Computed values

When the surface reaction CH2C(ads) + O(ads) → CHC(ads) + OH(ads) on Co(0001) is calculated with optB88-vdW//rev-vdW-DF2 (remark: not checked against measurements), the reaction energy (each species adsorbed separately) is 0.19 eV. When an O atom (bonded to 2 In, 1 Ga and 1 Zn; 3.49 Å from the defect) at interstitial H (charge +1; as a hydroxyl; nearest metals Ga at 2.5 Å, Zn at 2.6 Å, Zn at 2.7 Å, In at 2.7 Å and Zn at 3.1 Å) in amorphous-phase InGaZnO4 is calculated with HSE06 on r2SCAN geometries (remark: such values missed their lab check; a learned potential made the glass), the quadrupole coupling C_Q of ¹⁷O is 4.46 MHz. We ran HSE06 on r2SCAN geometries on amorphous Y2O3 with one added Al atom (charge +3, Fermi level at the gap centre, ⟨lowest-energy site⟩ averaged over the simulation cells) (remark: not checked against measurements; a learned potential made the glass; the glass settled further in some cells) and found that its solution energy (against a free Al atom) is -7.56 eV. When the dissociation of adsorbed MoO2F2 into adsorbed MoO2F and F on Mo(321) is calculated with harmonic transition-state theory on rev-vdW-DF2 (remark: this method missed its lab check on barriers; it probably has a faster way to split), the log10 of the forward rate constant in s⁻¹ (200 °C) is 8.7, the log10 of the forward rate constant in s⁻¹ (300 °C) is 9.5, the log10 of the forward rate constant in s⁻¹ (400 °C) is 10.0, the log10 of the backward rate constant in s⁻¹ (300 °C, per site at unit coverages) is 3.1 and the log10 of the reaction probability per collision from the gas (300 °C) is 0.0.